{"formula": "a free-standing (112) film of 8 cation layers cut from tetragonal (P42/nmc) ZrO2", "case": "indexed on a 3.6 × 3.6 × 5.2 Å cell, with 3 HCl taken up on each face per 37 Å² cell", "xc": "r2SCAN+rVV10", "remark": "the same calculation in HSE06 missed its lab check; it may have no barrier to the lower form; sensitive to the arrangement of H; only metastable; the k-mesh can miss a band edge", "IE from the bulk valence band edge (two-face mean) [eV]": 8.79}
{"formula": "alpha-Al2O3", "sg": "R-3c", "case": "Pt on Al's site, charge +1, no free-carrier scattering, 1e20 defects/cm³", "xc": "r2SCAN + T-matrix and Boltzmann transport", "remark": "this method missed its lab check on dopants that give free carriers", "mean rate of pure mass-difference scattering of phonons by defects at 2 THz [ns⁻¹]": 5.0, "mean rate of pure mass-difference scattering of phonons by defects at 3 THz [ns⁻¹]": 91, "mean rate of pure mass-difference scattering of phonons by defects at 4 THz [ns⁻¹]": 570, "mean rate of pure mass-difference scattering of phonons by defects at 6 THz [ns⁻¹]": 82, "mean rate of pure mass-difference scattering of phonons by defects at 8 THz [ns⁻¹]": 69, "mean rate of pure mass-difference scattering of phonons by defects at 12 THz [ns⁻¹]": 43}
{"formula": "the reaction cyclo[CH(SiI2)CHCHCHCH]* → cyclo[CH(SiI)CHCHCHCH]* + I* on Ni/Si-terminated NiSi(111)", "xc": "harmonic transition-state theory on optB88-vdW//rev-vdW-DF2", "remark": "the same calculation in rev-vdW-DF2 missed its lab check on barriers", "200 °C forward rate constant, log10(k/s⁻¹)": 13.0, "300 °C forward rate constant, log10(k/s⁻¹)": 13.1, "400 °C forward rate constant, log10(k/s⁻¹)": 13.1, "log10 of the reverse rate constant in s⁻¹ at 300 °C, per site at unit coverages": 10.4}
{"formula": "the reaction BH* → B* + H* on Ni(111)", "xc": "RPBE//rev-vdW-DF2", "intrinsic activation energy of the surface step, from the adsorbed reactant [eV]": 0.93}
{"formula": "reaction Ru(Me-amd)* → Ru(CH3NC(CH3)NCH2)* + H* on Ru(10-15)", "case": "Me-amd: N,N'-dimethylacetamidinate", "xc": "rev-vdW-DF2", "remark": "this method puts whole depositions too far uphill", "ΔE of reaction with adsorbates at infinite separation [eV]": -0.28}
{"formula": "gas-phase fragmentation of the Nb(SiH3)F4⁻ anion to NbF4⁻ and neutral SiH3", "xc": "ωB97M-V//ωB97X-D3(BJ)", "remark": "not checked against measurements", "ΔE of dissociation at 0 K [eV]": 2.27}
{"formula": "InF3(01-12) slab", "case": "reaction In* + 3 F* + 2 HCOOH(g) → In vacancy + InF(HCOO)2(g) + 2 HF(g) at a top In atom (originally bonded to 6 F), 1.17 nm^2 surface supercell", "xc": "rev-vdW-DF2//r2SCAN+rVV10", "remark": "r2SCAN+rVV10 missed its lab check on which materials etch", "energy change of the overall reaction per etched atom [eV]": 3.33}
{"formula": "hydroxylated (101) face of α-cristobalite (SiO2) bearing 4.9 Q³ silanols per nm²", "case": "etch step (*O)2(*S)SiF + HF(g) + H2O(g) → (*O)2SiF2 + *SH + H2O(g) (HF breaking the Si-S back bond, with H2O as the proton's relay; S in place of one of the site's O neighbours), supercell cross-section 1.63 nm²", "xc": "r2SCAN+rVV10", "E_HOMO of the reacted slab (E_vac = 0, any gas product removed) [eV]": -7.21, "vacuum-aligned lowest unoccupied level of the product slab, free of gaseous products [eV]": -1.54, "outward surface dipole change per cell from before to after the step, with any gas-phase product removed [e Å]": 0.12}